Relaxed structures from a DFT study of RhSi (P213); B20 structure, in shear on (001) along [110]

They can include metastable forms, forms that only their symmetry keeps from distorting, and reference structures, such as a clean host or a free molecule. Many lattices were held, and may come from another functional.

The crystal (4 Rh and 4 Si atoms), relaxed in r2SCAN with its shear strain held at 1.4% and its other strains free:
8
Lattice="3.3114 -3.3107 0 3.3108 3.3107 0 0.0656 0 4.6831" pbc="T T T"
Rh 1.021 0 0.717
Si 3.323 1.044 0.742
Si 2.725 -1.654 1.602
Rh 4.988 -0.644 1.626
Si 1.7 0.608 3.079
Rh 3.998 1.655 3.056
Si 5.632 0.002 3.943
Rh 3.365 -1.011 3.968

The crystal (4 Rh and 4 Si atoms), relaxed in r2SCAN with its shear strain held at 3.5% and its other strains free:
8
Lattice="3.313 -3.3096 0 3.3104 3.3096 0 0.1639 0.0002 4.6861" pbc="T T T"
Rh 1.037 0 0.72
Si 3.341 1.04 0.748
Si 2.762 -1.65 1.602
Rh 5.02 -0.643 1.627
Si 1.765 0.605 3.077
Rh 4.062 1.655 3.056
Si 5.717 0.005 3.944
Rh 3.446 -1.011 3.969

The crystal (4 Rh and 4 Si atoms), relaxed in r2SCAN with its shear strain held at 7% and its other strains free:
8
Lattice="3.3179 -3.305 0 3.3085 3.305 0 0.3278 0.0015 4.6981" pbc="T T T"
Rh 1.063 -0.001 0.728
Si 3.375 1.034 0.76
Si 2.824 -1.641 1.603
Rh 5.074 -0.64 1.629
Si 1.872 0.601 3.081
Rh 4.169 1.653 3.064
Rh 3.583 -1.009 3.977
Si 5.857 0.01 3.951

The crystal (4 Rh and 4 Si atoms), relaxed in r2SCAN with its shear strain held at 10.5% and its other strains free:
8
Lattice="3.3272 -3.2975 0 3.3052 3.2975 0 0.4917 0.0051 4.7177" pbc="T T T"
Rh 1.092 -0.001 0.739
Si 3.412 1.027 0.774
Si 2.888 -1.631 1.603
Rh 5.129 -0.635 1.63
Si 1.979 0.6 3.095
Rh 4.278 1.652 3.079
Rh 3.722 -1.007 3.99
Si 5.997 0.016 3.963

The crystal (4 Rh and 4 Si atoms), relaxed in r2SCAN with its shear strain held at 14% and its other strains free:
8
Lattice="3.3404 -3.2868 0 3.3007 3.2868 0 0.6555 0.0128 4.7468" pbc="T T T"
Rh 1.121 -0.002 0.752
Si 3.449 1.02 0.79
Si 2.952 -1.618 1.601
Rh 5.183 -0.627 1.633
Si 2.09 0.603 3.118
Rh 4.391 1.651 3.103
Rh 3.864 -1 4.011
Si 6.137 0.023 3.981

The crystal (4 Rh and 4 Si atoms), relaxed in r2SCAN with its shear strain held at 17.5% and its other strains free:
8
Lattice="3.3541 -3.2737 0 3.2954 3.2737 0 0.8194 0.0244 4.7864" pbc="T T T"
Rh 1.15 -0.004 0.767
Si 3.485 1.015 0.808
Si 3.012 -1.603 1.595
Rh 5.232 -0.617 1.636
Rh 4.508 1.654 3.137
Si 2.206 0.611 3.153
Rh 4.009 -0.99 4.043
Si 6.274 0.032 4.008

The crystal (4 Rh and 4 Si atoms), relaxed in r2SCAN with its shear strain held at 24.5% and its other strains free:
8
Lattice="3.287 -3.1964 0 3.3352 3.1964 0 1.1472 0.0757 5.0826" pbc="T T T"
Rh 1.078 -0.084 0.722
Si 3.453 0.953 0.877
Si 2.943 -1.6 1.547
Rh 5.156 -0.646 1.704
Si 2.604 0.692 3.418
Rh 4.865 1.706 3.361
Si 6.61 0.133 4.349
Rh 4.368 -0.851 4.353

The crystal (4 Rh and 4 Si atoms), relaxed in r2SCAN with its shear strain held at 22.75% and its other strains free:
8
Lattice="3.3186 -3.2161 0 3.3142 3.2161 0 1.0652 0.0488 4.9914" pbc="T T T"
Rh 1.103 -0.06 0.734
Si 3.479 0.968 0.863
Si 2.985 -1.596 1.556
Rh 5.199 -0.642 1.691
Si 2.48 0.655 3.345
Rh 4.756 1.678 3.284
Si 6.519 0.09 4.234
Rh 4.271 -0.898 4.258

The crystal (4 Rh and 4 Si atoms), relaxed in r2SCAN with its shear strain held at 21.88% and its other strains free:
8
Lattice="3.3372 -3.2291 0 3.3026 3.2291 0 1.0245 0.0394 4.9343" pbc="T T T"
Rh 1.124 -0.044 0.748
Si 3.489 0.98 0.849
Si 3.011 -1.594 1.565
Rh 5.223 -0.632 1.674
Rh 4.7 1.667 3.244
Si 2.417 0.64 3.293
Rh 4.221 -0.927 4.197
Si 6.472 0.069 4.167

The crystal (4 Rh and 4 Si atoms), relaxed in r2SCAN with its shear strain held at 20.13% and its other strains free:
8
Lattice="3.3549 -3.2565 0 3.2924 3.2565 0 0.9426 0.0355 4.8435" pbc="T T T"
Rh 1.159 -0.014 0.772
Si 3.5 1.005 0.825
Si 3.036 -1.593 1.584
Rh 5.247 -0.614 1.646
Si 2.307 0.623 3.205
Rh 4.605 1.658 3.182
Rh 4.123 -0.969 4.097
Si 6.382 0.046 4.063

The crystal (4 Rh and 4 Si atoms), relaxed in r2SCAN with its shear strain held at 21% and its other strains free:
8
Lattice="3.3508 -3.245 0 3.2953 3.245 0 0.9833 0.0362 4.8798" pbc="T T T"
Rh 1.146 -0.026 0.763
Si 3.499 0.994 0.837
Si 3.031 -1.593 1.575
Rh 5.242 -0.622 1.658
Si 2.356 0.629 3.243
Rh 4.649 1.661 3.207
Rh 4.17 -0.953 4.137
Si 6.424 0.055 4.1

The crystal (4 Rh and 4 Si atoms), relaxed in PBEsol with its shear strain held at 1.4% and its other strains free:
8
Lattice="3.3056 -3.3048 0 3.3049 3.3048 0 0.0654 0 4.6747" pbc="T T T"
Rh 1.019 0 0.715
Si 3.317 1.042 0.74
Si 2.72 -1.651 1.6
Rh 4.978 -0.644 1.624
Rh 3.992 1.652 3.049
Si 1.697 0.608 3.074
Si 5.623 0.001 3.937
Rh 3.359 -1.009 3.961

The crystal (4 Rh and 4 Si atoms), relaxed in PBEsol with its shear strain held at 3.5% and its other strains free:
8
Lattice="3.3075 -3.3036 0 3.3043 3.3036 0 0.1636 0.0002 4.6777" pbc="T T T"
Rh 1.034 0 0.719
Si 3.335 1.039 0.744
Si 2.756 -1.648 1.6
Rh 5.011 -0.643 1.625
Rh 4.056 1.651 3.05
Si 1.762 0.606 3.073
Si 5.708 0.004 3.938
Rh 3.439 -1.008 3.962

The crystal (4 Rh and 4 Si atoms), relaxed in PBEsol with its shear strain held at 7% and its other strains free:
8
Lattice="3.3139 -3.2988 0 3.3016 3.2988 0 0.3272 0.0018 4.6896" pbc="T T T"
Rh 1.061 -0.001 0.727
Si 3.368 1.034 0.754
Si 2.82 -1.641 1.6
Rh 5.065 -0.64 1.627
Si 1.869 0.603 3.079
Rh 4.163 1.65 3.057
Si 5.848 0.007 3.945
Rh 3.576 -1.006 3.97

The crystal (4 Rh and 4 Si atoms), relaxed in PBEsol with its shear strain held at 10.5% and its other strains free:
8
Lattice="3.3249 -3.2909 0 3.2969 3.2909 0 0.4908 0.0055 4.7087" pbc="T T T"
Rh 1.09 -0.001 0.738
Si 3.404 1.028 0.766
Si 2.885 -1.632 1.6
Rh 5.121 -0.634 1.63
Si 1.976 0.603 3.093
Rh 4.271 1.648 3.07
Rh 3.714 -1.002 3.982
Si 5.988 0.012 3.956

The crystal (4 Rh and 4 Si atoms), relaxed in PBEsol with its shear strain held at 14% and its other strains free:
8
Lattice="3.3398 -3.2805 0 3.2916 3.2805 0 0.6544 0.0155 4.7358" pbc="T T T"
Rh 1.12 -0.001 0.751
Si 3.441 1.023 0.78
Si 2.952 -1.619 1.599
Rh 5.177 -0.626 1.633
Si 2.085 0.609 3.115
Rh 4.384 1.649 3.092
Rh 3.855 -0.993 4.001
Si 6.129 0.02 3.972

The crystal (4 Rh and 4 Si atoms), relaxed in PBEsol with its shear strain held at 17.5% and its other strains free:
8
Lattice="3.3542 -3.2669 0 3.2859 3.2669 0 0.818 0.0329 4.7752" pbc="T T T"
Rh 1.15 -0.001 0.767
Si 3.476 1.019 0.797
Si 3.013 -1.603 1.592
Rh 5.227 -0.614 1.638
Rh 4.501 1.654 3.126
Si 2.201 0.621 3.151
Rh 3.998 -0.977 4.032
Si 6.265 0.032 3.998

The crystal (4 Rh and 4 Si atoms), relaxed in PBEsol with its shear strain held at 24.5% and its other strains free:
8
Lattice="3.3279 -3.2004 0 3.3157 3.2004 0 1.1451 0.0839 4.9837" pbc="T T T"
Rh 1.123 -0.056 0.746
Si 3.488 0.969 0.842
Si 3.03 -1.579 1.562
Rh 5.235 -0.62 1.69
Si 2.542 0.686 3.346
Rh 4.816 1.694 3.289
Rh 4.333 -0.869 4.244
Si 6.587 0.11 4.214

The crystal (4 Rh and 4 Si atoms), relaxed in PBEsol with its shear strain held at 21% and its other strains free:
8
Lattice="3.3584 -3.2456 0 3.2836 3.2456 0 0.9816 0.0572 4.8421" pbc="T T T"
Rh 1.166 -0.01 0.777
Si 3.501 1.009 0.816
Si 3.054 -1.585 1.581
Rh 5.259 -0.605 1.651
Si 2.332 0.642 3.214
Rh 4.629 1.666 3.18
Rh 4.147 -0.945 4.093
Si 6.407 0.057 4.056

The crystal (4 Rh and 4 Si atoms), relaxed in RPBE with its shear strain held at 1.4% and its other strains free:
8
Lattice="3.3517 -3.3509 0 3.3511 3.3509 0 0.0664 0 4.74" pbc="T T T"
Rh 1.029 0 0.722
Si 3.363 1.059 0.751
Si 2.76 -1.674 1.62
Rh 5.048 -0.657 1.649
Si 1.72 0.614 3.118
Rh 4.051 1.676 3.089
Rh 3.406 -1.019 4.019
Si 5.699 0.001 3.99

The crystal (4 Rh and 4 Si atoms), relaxed in RPBE with its shear strain held at 3.5% and its other strains free:
8
Lattice="3.3538 -3.3497 0 3.3504 3.3497 0 0.1659 0.0002 4.7434" pbc="T T T"
Rh 1.045 0 0.726
Si 3.382 1.056 0.756
Si 2.797 -1.671 1.621
Rh 5.081 -0.656 1.65
Si 1.787 0.612 3.117
Rh 4.117 1.675 3.09
Rh 3.488 -1.019 4.022
Si 5.785 0.004 3.992

The crystal (4 Rh and 4 Si atoms), relaxed in RPBE with its shear strain held at 7% and its other strains free:
8
Lattice="3.3601 -3.3445 0 3.3478 3.3445 0 0.3318 0.0017 4.7566" pbc="T T T"
Rh 1.073 0 0.735
Si 3.415 1.05 0.767
Si 2.861 -1.664 1.622
Rh 5.135 -0.653 1.651
Si 1.896 0.609 3.125
Rh 4.225 1.674 3.098
Rh 3.627 -1.018 4.031
Si 5.927 0.008 3.999

The crystal (4 Rh and 4 Si atoms), relaxed in RPBE with its shear strain held at 10.5% and its other strains free:
8
Lattice="3.3704 -3.3358 0 3.3431 3.3358 0 0.4976 0.0064 4.7787" pbc="T T T"
Rh 1.102 -0.001 0.747
Si 3.451 1.044 0.78
Si 2.926 -1.654 1.622
Rh 5.19 -0.646 1.652
Si 2.004 0.611 3.141
Rh 4.335 1.674 3.114
Rh 3.769 -1.015 4.046
Si 6.069 0.014 4.013

The crystal (4 Rh and 4 Si atoms), relaxed in RPBE with its shear strain held at 14% and its other strains free:
8
Lattice="3.3845 -3.324 0 3.3362 3.324 0 0.6635 0.0165 4.8116" pbc="T T T"
Rh 1.132 -0.002 0.76
Si 3.486 1.037 0.796
Si 2.989 -1.642 1.619
Rh 5.241 -0.637 1.654
Rh 4.448 1.675 3.142
Si 2.117 0.617 3.169
Si 6.21 0.023 4.035
Rh 3.914 -1.006 4.071

The crystal (4 Rh and 4 Si atoms), relaxed in RPBE with its shear strain held at 17.5% and its other strains free:
8
Lattice="3.3938 -3.3079 0 3.3313 3.3079 0 0.8294 0.033 4.8628" pbc="T T T"
Rh 1.156 -0.008 0.774
Si 3.514 1.032 0.816
Si 3.041 -1.628 1.61
Rh 5.28 -0.628 1.661
Si 2.242 0.63 3.216
Rh 4.571 1.682 3.184
Rh 4.064 -0.987 4.117
Si 6.349 0.039 4.074

The crystal (4 Rh and 4 Si atoms), relaxed in RPBE with its shear strain held at 21% and its other strains free:
8
Lattice="3.3702 -3.2649 0 3.3455 3.2649 0 0.9953 0.0603 5.0049" pbc="T T T"
Rh 1.121 -0.048 0.751
Si 3.511 0.997 0.852
Si 3.028 -1.619 1.59
Rh 5.262 -0.641 1.702
Rh 4.739 1.706 3.284
Si 2.427 0.67 3.352
Si 6.515 0.087 4.219
Rh 4.241 -0.911 4.269

The crystal (4 Rh and 4 Si atoms), relaxed in RPBE with its shear strain held at 24.5% and its other strains free:
8
Lattice="3.3259 -3.2313 0 3.3881 3.2313 0 1.1611 0.1082 5.1453" pbc="T T T"
Rh 1.093 -0.087 0.737
Si 3.485 0.971 0.875
Si 2.983 -1.62 1.575
Rh 5.215 -0.645 1.718
Rh 4.943 1.755 3.407
Si 2.652 0.731 3.465
Rh 4.431 -0.833 4.414
Si 6.698 0.161 4.391

The crystal (4 Rh and 4 Si atoms), relaxed in RPBE with its shear strain held at 19.25% and its other strains free:
8
Lattice="3.3915 -3.2901 0 3.3324 3.2901 0 0.9123 0.0403 4.9155" pbc="T T T"
Rh 1.149 -0.022 0.767
Si 3.522 1.017 0.832
Si 3.052 -1.622 1.603
Rh 5.286 -0.632 1.676
Rh 4.644 1.687 3.22
Si 2.318 0.642 3.267
Si 6.427 0.053 4.124
Rh 4.147 -0.962 4.172
